Computed values

| Crystal | Space group | System | Functional | Remark | Result |
|---|---|---|---|---|---|
| silicon | Fd-3m | Ar interstitial at the interstitial-type Frank partial dislocation, Burgers vector 1/3⟨111⟩, line along ⟨110⟩, fault plane (111), core structure: 5/7 ring, with every atom fourfold, one defect per 15.4 Å of line | r²SCAN | this method missed its lab check | segregation energy to the dislocation for charge state 0, sign chosen so that positive means attraction 3.21 eV; segregation energy to the dislocation for charge state -1, sign chosen so that positive means attraction 3.50 eV |
| InP | F-43m | Ge on P's site at the In core of the 30° Shockley partial, Burgers vector 1/6⟨112⟩, line along ⟨110⟩, glide plane (111), core structure: glide set, with its core atoms paired along the line, one defect per 16.7 Å of line | r²SCAN | this method missed its lab check in Si | segregation energy to the dislocation for charge state 0, sign chosen so that positive means attraction 0.75 eV |
| SiC | P63mc | interstitial C at the C core of the basal 90° Shockley partial, 4H polytype, Burgers vector 1/3⟨1-100⟩, line along ⟨11-20⟩, glide plane (0001), core structure: glide set, with the single-period reconstruction, one defect per 12.3 Å of line | HSE06 on r2SCAN geometries | the same calculation in r2SCAN missed its lab check in Si; may include the metastable core's own relaxation | dislocation binding energy for a Fermi level 0.51 eV above the valence band maximum, positive if attractive 4.86 eV; dislocation binding energy for a Fermi level 2.61 eV above the valence band maximum, positive if attractive 5.98 eV |
| gallium arsenide | F-43m | Sn_Ga at the As core of the vacancy-type Frank partial, Burgers vector 1/3⟨111⟩, line along ⟨110⟩, fault plane (111), lowest core structure found, one defect per 16.0 Å of line | r²SCAN | this method missed its lab check in Si; includes the potential of a charged line, which depends on the cell | dislocation binding energy for a Fermi level 0.09 eV above the valence band maximum, positive if attractive 0.42 eV; dislocation binding energy for a Fermi level 0.85 eV above the valence band maximum, positive if attractive 0.79 eV |
| Ta | Im-3m | Ag on Ta's site at the ⟨100⟩ edge dislocation, Burgers vector ⟨100⟩, line along ⟨011⟩, glide plane (011), one defect per 9.3 Å of line | r2SCAN on PBEsol geometries | this method missed its lab check | defect–dislocation binding energy, positive for attraction 0.67 eV |